Simulation summary

We ran r²SCAN on sulfur at the coincidence-lattice interface of rhodium (111) with the (0001) face of β-phase Si₃N₄ (most stable site, solute coverage 1 atom per 1.56 nm², 25:3 coincidence cell, 30° rotation, Si₃N₄ strained 2% and 2%) (remark: an idealized interface, with no sites tried inside the Si3N4) and found that its shortest S-Rh distance from the solute is 2.37 Å, its Bader charge of the S solute is -0.36 e and its Voronoi volume of the S solute is 13.9 Å³.